Simulation summary

r2SCAN meta-GGA gives the (010) face of Sr<sub>3</sub>Al<sub>4</sub>O<sub>9</sub> in P-1, triclinic (O-terminated, with Al beneath, from the bulk band edges) an electron affinity of 2.09 eV.
HSE06 hybrid DFT predicts that the (01-12) face of Ba<sub>3</sub>AgBiO<sub>6</sub> in R-3c, rhombohedral (terminated by half a plane of Bi, with O beneath, from the bulk band edges) has an ionization potential (IP) of 5.04 eV.
r2SCAN meta-GGA gives one aluminum and one niobium atom with their lattice sites swapped in Nb<sub>3</sub>AlC<sub>2</sub> in P6<sub>3</sub>/mmc, hexagonal (charge: 0) a formation energy of a close antisite pair of 3.25 eV.
RPA+ on r2SCAN's orbitals gives As migration by the interstitial mechanism in Ga2O3 (β-phase, charge +3) (remark: this method missed its lab check) an E<sub>mig</sub> for diffusion along [0 1 0] of 0.76 eV.